Calculated properties

formula	symmetry	case	functional	result
Co3 Ge3 Ni1 Si1 Ti2	#1	+2% [100] uniaxial strain, lateral dimensions fixed	r²SCAN	calculated band gap E$_{g}$ 0.00 eV
ZrIr$_{6}$Al intermetallic	#123	uniaxial strain ∥ [001]: -1%	PBEsol	mean atomic volume 14.6 Å³ per atom